Simulation summary

Within r2SCAN+SOC, p-type carriers in Mg$_{2}$Ta$_{2}$O$_{7}$ (P$\bar{1}$) is found to have a Seebeck coefficient at 900 K and a carrier concentration of 1e+18 cm⁻³ of 849 uV/K, a Seebeck coefficient at 900 K and a carrier concentration of 1e+19 cm⁻³ of 651 uV/K, a Seebeck coefficient at 900 K and a carrier concentration of 1e+20 cm⁻³ of 453 uV/K and a Seebeck coefficient at 900 K and a carrier concentration of 1e+21 cm⁻³ of 259 uV/K.

Within r2SCAN+SOC, conduction-band electrons in AsPO$_{5}$ (P2$_{1}$2$_{1}$2$_{1}$) is found to have a Seebeck coefficient at 900 K and a carrier concentration of 1e+18 cm⁻³ of -554 uV/K, a Seebeck coefficient at 900 K and a carrier concentration of 1e+19 cm⁻³ of -357 uV/K and a Seebeck coefficient at 900 K and a carrier concentration of 1e+20 cm⁻³ of -173 uV/K.

Conduction-band electrons in Hg$_{3}$O$_{2}$Cl$_{2}$ (P2$_{1}$/c) was studied in HSE06+SOC, where its Seebeck coefficient at 900 K and a carrier concentration of 1e+18 cm⁻³ equals -462 uV/K, its Seebeck coefficient at 900 K and a carrier concentration of 1e+19 cm⁻³ equals -268 uV/K and its Seebeck coefficient at 900 K and a carrier concentration of 1e+20 cm⁻³ equals -103 uV/K.

Within r2SCAN+SOC, conduction-band electrons in SrAgSeF (P4/nmm) is found to have a Seebeck coefficient at 900 K and a carrier concentration of 1e+18 cm⁻³ of -492 uV/K, a Seebeck coefficient at 900 K and a carrier concentration of 1e+19 cm⁻³ of -297 uV/K and a Seebeck coefficient at 900 K and a carrier concentration of 1e+20 cm⁻³ of -126 uV/K.

Conduction-band electrons in arsenic triselenide (C2/m) was studied in HSE06+SOC, where its Seebeck coefficient at 900 K and a carrier concentration of 1e+18 cm⁻³ equals -534 uV/K, its Seebeck coefficient at 900 K and a carrier concentration of 1e+19 cm⁻³ equals -370 uV/K, its Seebeck coefficient at 900 K and a carrier concentration of 1e+20 cm⁻³ equals -191 uV/K and its Seebeck coefficient at 900 K and a carrier concentration of 1e+21 cm⁻³ equals -89 uV/K.

Within HSE06+SOC, electrons in RbC4N5 (P21/c) (remark: The electrons are so heavy that they may hop rather than move in bands, which the calculation assumes) is found to have a Seebeck coefficient at 900 K and a carrier concentration of 1e+18 cm⁻³ of -755 uV/K, a Seebeck coefficient at 900 K and a carrier concentration of 1e+19 cm⁻³ of -556 uV/K, a Seebeck coefficient at 900 K and a carrier concentration of 1e+20 cm⁻³ of -357 uV/K and a Seebeck coefficient at 900 K and a carrier concentration of 1e+21 cm⁻³ of -154 uV/K.

Holes in Al2GeO (I-42d) was studied in HSE06+SOC, where its Seebeck coefficient at 900 K and a carrier concentration of 1e+18 cm⁻³ equals 11 uV/K, its Seebeck coefficient at 900 K and a carrier concentration of 1e+19 cm⁻³ equals 14 uV/K, its Seebeck coefficient at 900 K and a carrier concentration of 1e+20 cm⁻³ equals 39 uV/K and its Seebeck coefficient at 900 K and a carrier concentration of 1e+21 cm⁻³ equals 73 uV/K.

Within r2SCAN+SOC, conduction-band electrons in Y$_{2}$SnF$_{8}$ (C2/m) is found to have a Seebeck coefficient at 900 K and a carrier concentration of 1e+18 cm⁻³ of -705 uV/K, a Seebeck coefficient at 900 K and a carrier concentration of 1e+19 cm⁻³ of -507 uV/K, a Seebeck coefficient at 900 K and a carrier concentration of 1e+20 cm⁻³ of -313 uV/K and a Seebeck coefficient at 900 K and a carrier concentration of 1e+21 cm⁻³ of -145 uV/K.

Within r2SCAN+SOC, conduction-band electrons in TlSb$_{4}$F$_{13}$ (I$\bar{4}$) is found to have a Seebeck coefficient at 900 K and a carrier concentration of 1e+18 cm⁻³ of -734 uV/K, a Seebeck coefficient at 900 K and a carrier concentration of 1e+19 cm⁻³ of -536 uV/K, a Seebeck coefficient at 900 K and a carrier concentration of 1e+20 cm⁻³ of -340 uV/K and a Seebeck coefficient at 900 K and a carrier concentration of 1e+21 cm⁻³ of -159 uV/K.

Electrons in LiInSiO4 (Pnma) was studied in r2SCAN+SOC, where its Seebeck coefficient at 900 K and a carrier concentration of 1e+18 cm⁻³ equals -526 uV/K, its Seebeck coefficient at 900 K and a carrier concentration of 1e+19 cm⁻³ equals -329 uV/K and its Seebeck coefficient at 900 K and a carrier concentration of 1e+20 cm⁻³ equals -150 uV/K.

Within r2SCAN+SOC, conduction-band electrons in CuCd$_{2}$GaSe$_{4}$ (I$\bar{4}$2m) (remark: The undoped crystal's own electrons and holes change the coefficient by 10 μV/K or more up to 10¹⁸ per cm³ at 900 K, and the second set's often at heavier doping and lower temperature too. Those values hang on the gap, and on giving electrons and holes the same relaxation time. r2SCAN usually makes a gap too narrow. HSE06 gives these bands a gap of 1.29 eV) is found to have a Seebeck coefficient at 900 K and a carrier concentration of 1e+18 cm⁻³ of -264 uV/K and a Seebeck coefficient at 900 K and a carrier concentration of 1e+19 cm⁻³ of -162 uV/K.

Holes in HgCdS2 (P-4m2) was studied in r2SCAN+SOC (remark: The undoped crystal's own electrons and holes change the coefficient by 10 μV/K or more up to 10¹⁸ per cm³ at 600 K and up to 10¹⁹ at 900 K, and the second set's often at heavier doping and lower temperature too. Those values, of which some even have their sign reversed, hang on the gap, and on giving electrons and holes the same relaxation time. r2SCAN usually makes a gap too narrow. HSE06 gives these bands a gap of 1.22 eV), where its Seebeck coefficient at 900 K and a carrier concentration of 1e+18 cm⁻³ equals -10 uV/K, its Seebeck coefficient at 900 K and a carrier concentration of 1e+19 cm⁻³ equals 498 uV/K, its Seebeck coefficient at 900 K and a carrier concentration of 1e+20 cm⁻³ equals 335 uV/K and its Seebeck coefficient at 900 K and a carrier concentration of 1e+21 cm⁻³ equals 153 uV/K.

Within HSE06+SOC, electrons in Ga2SeS2 (Imm2) is found to have a Seebeck coefficient at 900 K and a carrier concentration of 1e+18 cm⁻³ of -486 uV/K, a Seebeck coefficient at 900 K and a carrier concentration of 1e+19 cm⁻³ of -295 uV/K and a Seebeck coefficient at 900 K and a carrier concentration of 1e+20 cm⁻³ of -158 uV/K.

Conduction-band electrons in silver nitrite (Imm2) was studied in r2SCAN+SOC (remark: The undoped crystal's own electrons and holes change the coefficient by 10 μV/K or more up to 10¹⁸ per cm³ at 900 K, and the second set's often at heavier doping and lower temperature too. Those values hang on the gap, and on giving electrons and holes the same relaxation time. r2SCAN usually makes a gap too narrow. HSE06 gives these bands a gap of 2.65 eV), where its Seebeck coefficient at 900 K and a carrier concentration of 1e+18 cm⁻³ equals -734 uV/K, its Seebeck coefficient at 900 K and a carrier concentration of 1e+19 cm⁻³ equals -587 uV/K, its Seebeck coefficient at 900 K and a carrier concentration of 1e+20 cm⁻³ equals -390 uV/K and its Seebeck coefficient at 900 K and a carrier concentration of 1e+21 cm⁻³ equals -195 uV/K.

Electrons in BaSr2Bi2 (P-3m1) was studied in HSE06+SOC, where its Seebeck coefficient at 900 K and a carrier concentration of 1e+18 cm⁻³ equals -588 uV/K, its Seebeck coefficient at 900 K and a carrier concentration of 1e+19 cm⁻³ equals -406 uV/K, its Seebeck coefficient at 900 K and a carrier concentration of 1e+20 cm⁻³ equals -245 uV/K and its Seebeck coefficient at 900 K and a carrier concentration of 1e+21 cm⁻³ equals -108 uV/K.

Within HSE06+SOC, p-type carriers in TlCuHfSe$_{3}$ (Cmcm) is found to have a Seebeck coefficient at 900 K and a carrier concentration of 1e+18 cm⁻³ of 594 uV/K, a Seebeck coefficient at 900 K and a carrier concentration of 1e+19 cm⁻³ of 414 uV/K, a Seebeck coefficient at 900 K and a carrier concentration of 1e+20 cm⁻³ of 221 uV/K and a Seebeck coefficient at 900 K and a carrier concentration of 1e+21 cm⁻³ of 82 uV/K.

Within r2SCAN+SOC, conduction-band electrons in LiIn(IO$_{3}$)$_{4}$ (P$\bar{1}$) is found to have a Seebeck coefficient at 900 K and a carrier concentration of 1e+18 cm⁻³ of -709 uV/K, a Seebeck coefficient at 900 K and a carrier concentration of 1e+19 cm⁻³ of -511 uV/K, a Seebeck coefficient at 900 K and a carrier concentration of 1e+20 cm⁻³ of -314 uV/K and a Seebeck coefficient at 900 K and a carrier concentration of 1e+21 cm⁻³ of -130 uV/K.

Holes in RhSnSbO6 (P42nm) was studied in HSE06+SOC (remark: The holes are so heavy that they may hop rather than move in bands, which the calculation assumes), where its Seebeck coefficient at 900 K and a carrier concentration of 1e+18 cm⁻³ equals 858 uV/K, its Seebeck coefficient at 900 K and a carrier concentration of 1e+19 cm⁻³ equals 660 uV/K, its Seebeck coefficient at 900 K and a carrier concentration of 1e+20 cm⁻³ equals 462 uV/K and its Seebeck coefficient at 900 K and a carrier concentration of 1e+21 cm⁻³ equals 262 uV/K.

Within HSE06+SOC, p-type carriers in ordered Mg$_{0.75}$Cd$_{0.25}$O (Pmn2$_{1}$) is found to have a Seebeck coefficient at 900 K and a carrier concentration of 1e+18 cm⁻³ of 842 uV/K, a Seebeck coefficient at 900 K and a carrier concentration of 1e+19 cm⁻³ of 644 uV/K, a Seebeck coefficient at 900 K and a carrier concentration of 1e+20 cm⁻³ of 445 uV/K and a Seebeck coefficient at 900 K and a carrier concentration of 1e+21 cm⁻³ of 248 uV/K.

P-type carriers in Y$_{2}$ZnSe$_{4}$ spinel was studied in HSE06+SOC, where its Seebeck coefficient at 900 K and a carrier concentration of 1e+18 cm⁻³ equals 565 uV/K, its Seebeck coefficient at 900 K and a carrier concentration of 1e+19 cm⁻³ equals 445 uV/K, its Seebeck coefficient at 900 K and a carrier concentration of 1e+20 cm⁻³ equals 253 uV/K and its Seebeck coefficient at 900 K and a carrier concentration of 1e+21 cm⁻³ equals 98 uV/K.

Within HSE06+SOC, conduction-band electrons in Ba$_{3}$TiSn$_{2}$O$_{9}$ (P$\bar{3}$m1) is found to have a Seebeck coefficient at 900 K and a carrier concentration of 1e+18 cm⁻³ of -568 uV/K, a Seebeck coefficient at 900 K and a carrier concentration of 1e+19 cm⁻³ of -373 uV/K, a Seebeck coefficient at 900 K and a carrier concentration of 1e+20 cm⁻³ of -203 uV/K and a Seebeck coefficient at 900 K and a carrier concentration of 1e+21 cm⁻³ of -122 uV/K.

P-type carriers in Tl$_{2}$PbMo$_{2}$O$_{8}$ (R$\bar{3}$m) was studied in r2SCAN+SOC, where its Seebeck coefficient at 900 K and a carrier concentration of 1e+18 cm⁻³ equals 818 uV/K, its Seebeck coefficient at 900 K and a carrier concentration of 1e+19 cm⁻³ equals 620 uV/K, its Seebeck coefficient at 900 K and a carrier concentration of 1e+20 cm⁻³ equals 422 uV/K and its Seebeck coefficient at 900 K and a carrier concentration of 1e+21 cm⁻³ equals 222 uV/K.

Electrons in GaAlO3 (Pna21) was studied in r2SCAN+SOC, where its Seebeck coefficient at 900 K and a carrier concentration of 1e+18 cm⁻³ equals -503 uV/K, its Seebeck coefficient at 900 K and a carrier concentration of 1e+19 cm⁻³ equals -307 uV/K and its Seebeck coefficient at 900 K and a carrier concentration of 1e+20 cm⁻³ equals -132 uV/K.

Within HSE06+SOC, p-type carriers in LaZnSbO (P4/nmm) is found to have a Seebeck coefficient at 900 K and a carrier concentration of 1e+18 cm⁻³ of -50 uV/K, a Seebeck coefficient at 900 K and a carrier concentration of 1e+19 cm⁻³ of 239 uV/K, a Seebeck coefficient at 900 K and a carrier concentration of 1e+20 cm⁻³ of 229 uV/K and a Seebeck coefficient at 900 K and a carrier concentration of 1e+21 cm⁻³ of 95 uV/K.

Within HSE06+SOC, electrons in CH3CsN2O (P212121) is found to have a Seebeck coefficient at 900 K and a carrier concentration of 1e+18 cm⁻³ of -620 uV/K, a Seebeck coefficient at 900 K and a carrier concentration of 1e+19 cm⁻³ of -422 uV/K, a Seebeck coefficient at 900 K and a carrier concentration of 1e+20 cm⁻³ of -233 uV/K and a Seebeck coefficient at 900 K and a carrier concentration of 1e+21 cm⁻³ of -89 uV/K.

Within HSE06+SOC, p-type carriers in Sn$_{3}$SeS$_{2}$ (P$\bar{3}$m1) is found to have a Seebeck coefficient at 900 K and a carrier concentration of 1e+18 cm⁻³ of -14 uV/K, a Seebeck coefficient at 900 K and a carrier concentration of 1e+19 cm⁻³ of 14 uV/K, a Seebeck coefficient at 900 K and a carrier concentration of 1e+20 cm⁻³ of 139 uV/K and a Seebeck coefficient at 900 K and a carrier concentration of 1e+21 cm⁻³ of 89 uV/K.

Within HSE06+SOC, electrons in SrTaAsO6 (P312) is found to have a Seebeck coefficient at 900 K and a carrier concentration of 1e+18 cm⁻³ of -604 uV/K, a Seebeck coefficient at 900 K and a carrier concentration of 1e+19 cm⁻³ of -406 uV/K, a Seebeck coefficient at 900 K and a carrier concentration of 1e+20 cm⁻³ of -218 uV/K and a Seebeck coefficient at 900 K and a carrier concentration of 1e+21 cm⁻³ of -75 uV/K.

P-type carriers in In$_{4}$SiS$_{4}$ (Cc) was studied in HSE06+SOC, where its Seebeck coefficient at 900 K and a carrier concentration of 1e+18 cm⁻³ equals 634 uV/K, its Seebeck coefficient at 900 K and a carrier concentration of 1e+19 cm⁻³ equals 462 uV/K, its Seebeck coefficient at 900 K and a carrier concentration of 1e+20 cm⁻³ equals 266 uV/K and its Seebeck coefficient at 900 K and a carrier concentration of 1e+21 cm⁻³ equals 89 uV/K.

Conduction-band electrons in Ba$_{3}$CrO$_{6}$ (Cmc2$_{1}$) was studied in HSE06+SOC (remark: The electrons are so heavy that they may hop rather than move in bands, which the calculation assumes), where its Seebeck coefficient at 900 K and a carrier concentration of 1e+18 cm⁻³ equals -819 uV/K, its Seebeck coefficient at 900 K and a carrier concentration of 1e+19 cm⁻³ equals -628 uV/K, its Seebeck coefficient at 900 K and a carrier concentration of 1e+20 cm⁻³ equals -429 uV/K and its Seebeck coefficient at 900 K and a carrier concentration of 1e+21 cm⁻³ equals -228 uV/K.

Within HSE06+SOC, electrons in Sn4GeTe5 (I4) is found to have a Seebeck coefficient at 900 K and a carrier concentration of 1e+18 cm⁻³ of 50 uV/K, a Seebeck coefficient at 900 K and a carrier concentration of 1e+19 cm⁻³ of -165 uV/K, a Seebeck coefficient at 900 K and a carrier concentration of 1e+20 cm⁻³ of -243 uV/K and a Seebeck coefficient at 900 K and a carrier concentration of 1e+21 cm⁻³ of -133 uV/K.

Within r2SCAN+SOC, p-type carriers in lutetium oxybromide (P4/nmm) is found to have a Seebeck coefficient at 900 K and a carrier concentration of 1e+18 cm⁻³ of 764 uV/K, a Seebeck coefficient at 900 K and a carrier concentration of 1e+19 cm⁻³ of 566 uV/K, a Seebeck coefficient at 900 K and a carrier concentration of 1e+20 cm⁻³ of 370 uV/K and a Seebeck coefficient at 900 K and a carrier concentration of 1e+21 cm⁻³ of 192 uV/K.

Within r2SCAN+SOC, valence-band holes in TbCu4In (F-43m, no. 216) (remark: The undoped crystal's own electrons and holes change the coefficient by 10 μV/K or more up to 10²⁰ per cm³ at 300 K, up to 10²¹ at 600 K and up to 10²¹ at 900 K, and the second set's often at heavier doping and lower temperature too. Those values hang on the overlap, and on giving electrons and holes the same relaxation time. r2SCAN can close a real gap. In the DFT code and without spin-orbit coupling, HSE06 gives these bands no gap) is found to have a Seebeck coefficient at 900 K and a carrier concentration of 1e+18 cm⁻³ of 4 uV/K, a Seebeck coefficient at 900 K and a carrier concentration of 1e+19 cm⁻³ of 7 uV/K, a Seebeck coefficient at 900 K and a carrier concentration of 1e+20 cm⁻³ of 35 uV/K and a Seebeck coefficient at 900 K and a carrier concentration of 1e+21 cm⁻³ of 134 uV/K.